DFT results

r2SCAN on PBEsol geometries run on Ru (P63/mmc), magnesium atoms randomly occupying ruthenium lattice sites, 6.2 for every 100 atomic sites of the perfect crystal finished: approximate Ru share of the projected DOS at the Fermi level = 100 %, approximate Mg share of the projected DOS at the Fermi level = 0.0 %
r2SCAN on PBEsol geometries run on Al3Sc (Pm-3m), rhodium atoms randomly occupying aluminum lattice sites, 16% of Al sites, equivalent to 12.0 per 100 total lattice sites finished: approximate Sc share of the projected DOS at the Fermi level = 46 %, approximate Al share of the projected DOS at the Fermi level = 18 %, approximate Rh share of the projected DOS at the Fermi level = 35 %
r2SCAN on PBEsol geometries run on CuAl2 (I4/mcm), phosphorus atoms randomly occupying aluminum lattice sites, 4% of Al sites, equivalent to 2.9 per 100 total lattice sites finished: approximate Cu share of the projected DOS at the Fermi level = 54 %, approximate Al share of the projected DOS at the Fermi level = 43 %, approximate P share of the projected DOS at the Fermi level = 3 %
r2SCAN on PBEsol geometries run on Mo (Im-3m), sulfur atoms randomly occupying molybdenum lattice sites, 3.0 for every 100 atomic sites of the perfect crystal finished: approximate Mo share of the projected DOS at the Fermi level = 99 %, approximate S share of the projected DOS at the Fermi level = 1 %
PBEsol run on CoSi (P213), chemical (antisite) disorder, long-range order parameter S = 0.90 (S = 1 fully ordered, S = 0 fully random), ferromagnetic starting moments finished: approximate Co share of the projected DOS at the Fermi level = 95 %, approximate Si share of the projected DOS at the Fermi level = 5 %
r2SCAN on PBEsol geometries run on RhAl (Pm-3m), chlorine atoms randomly occupying rhodium lattice sites, 24% of Rh sites, equivalent to 11.8 per 100 total lattice sites (remark: the lattice partly rebuilt itself on relaxing; a cell changed shape, which a film might not allow; not fully relaxed) finished: approximate Rh share of the projected DOS at the Fermi level = 85 %, approximate Al share of the projected DOS at the Fermi level = 10 %, approximate Cl share of the projected DOS at the Fermi level = 5 %
r2SCAN on PBEsol geometries run on amorphous phase of Ru48Ta12N40, structure obtained by quenching the liquid (remark: some light atoms bonded to each other; a learned potential made the glass) finished: approximate Ru share of the PDOS at EF = 85 %, approximate Ta share of the PDOS at EF = 8 %, approximate N share of the PDOS at EF = 8 %
r2SCAN on PBEsol geometries run on Rh (Fm-3m), tin atoms randomly occupying rhodium lattice sites, 12.0 for every 100 atomic sites of the perfect crystal finished: approximate Rh share of the projected DOS at the Fermi level = 98 %, approximate Sn share of the projected DOS at the Fermi level = 2 %